Calculated properties

[MS0] CsRbAl2S4 (C2, no. 5), ε_[010] = -1%, uniaxial: mean atomic volume = 30.5 Å³ per atom
[r2SCAN+D3(BJ)] In5N4 (R-3m, no. 166): mean atomic volume = 13.9 Å³ per atom
[HSE] GaAl7N4P4 (R3m, no. 160): mean atomic volume = 15.0 Å³ per atom
[HSE] CsRb2At3 (P-3m1, no. 164): mean atomic volume = 58.1 Å³ per atom